Formula  Symmetry  Theory  Unit cell dimension a [angstrom]  b lattice parameter [angstrom]  Unit cell dimension c [angstrom]  Density ρ [g/cc]  avg. NN distance r_NN [angstrom]  Interaxial angle β in the conventional cell [deg]
W2MoN3  Cm, #8  DFT (PBE)  7.605  2.872  5.755  13.59  2.166  100.6